DFT results

Calculations on the complex formed by Mg at the Si position and H at an interstitial site in 4H-carborundum (4H polytype, charge 0, C1 but nearly Cs symmetry, local vibrational mode: the 2nd highest of 3, a bend or wag of H across its bond to C) with r²SCAN (remark: a nearby empty level may soften the modes too much) yield an isotopic shift Δω in the harmonic approximation (¹³C relative to ¹²C at a site 1.08 Å from the H of the defect) of -6.4 1/cm.
With r²SCAN, we obtain for C on O's site next to interstitial Cu in alpha-Al2O3 (R-3c) (charge -1, C1 symmetry, local vibrational mode: the 2nd highest of 2) (remark: its lab check passed, but had no case like this) a harmonic isotope shift ν(¹³C) − ν(¹²C) for substitution of the defect C atom of -27.4 1/cm.
With r²SCAN, we obtain for the complex formed by Ca at the Hf position and H at an interstitial site in monoclinic hafnium(IV) oxide (charge -1, C1 symmetry, local vibrational mode: the 2nd highest of 3, a bend or wag of H across its bond to O) a change in harmonic wavenumber upon deuteration at the defect's H site of -351.9 1/cm and a harmonic H/D frequency ratio with the defect's H replaced by D of 1.390.
With r²SCAN, we obtain for the complex formed by Mg at the Si position and H at an interstitial site in beta-trisilicon tetranitride (charge 0, Cs symmetry, local vibrational mode: the highest of 3 found about its light atoms, mainly a stretch of N-H) a change in harmonic wavenumber upon deuteration at the defect's H site of -893.2 1/cm, a harmonic H/D frequency ratio with the defect's H replaced by D of 1.371 and a ν_harm(¹⁵N) − ν_harm(¹⁴N) for substitution of one N at a distance of 1.03 Å from the defect H of -6.9 1/cm.
With r²SCAN, we obtain for N at an interstitial site in diamond (carbon) (charge +1, C2 but nearly C2v symmetry, local vibrational mode: the 3rd highest of 3) a harmonic ¹⁴N → ¹⁵N isotope shift for the defect N atom of -19.1 1/cm.
With r²SCAN, we obtain for C at an interstitial site in c-elemental silicon (charge -1, Cs symmetry, local vibrational mode: the 2nd highest of 2) a harmonic isotope shift ν(¹³C) − ν(¹²C) for substitution of the defect C atom of -24.9 1/cm and an isotopic shift Δν in the harmonic approximation (³⁰Si relative to ²⁸Si at a site 1.76 Å from the C of the defect) of -5.8 1/cm.
With r²SCAN, we obtain for the complex formed by C at the O position and Sn at the Si position in alpha-quartz silicon(IV) oxide (charge -1, C1 symmetry, local vibrational mode: the only one, mainly a stretch of Si-C, in a phonon gap) (remark: its lab check passed, but had no case like this) a harmonic isotope shift ν(¹³C) − ν(¹²C) for substitution of the defect C atom of -24.7 1/cm and an isotopic shift Δν in the harmonic approximation (³⁰Si relative to ²⁸Si at a site 1.78 Å from the C of the defect) of -7.3 1/cm.
Calculations on the complex formed by W at the In position and an O interstitial in indium gallium zinc oxide (P2/m) (Ga and Zn ordered in rows, charge +3, C1 symmetry, local vibrational mode: the only one found about its light atoms, mainly a stretch of O-O) with r²SCAN (remark: its lab check passed, but had no case like this; further local modes may be missing) yield an isotopic shift in harmonic frequency when the defect's ¹⁶O is replaced by ¹⁸O of -31.6 1/cm and a harmonic mode shift Δν upon ¹⁸O labeling of one ¹⁶O site 1.43 Å away from the defect O of -23.4 1/cm.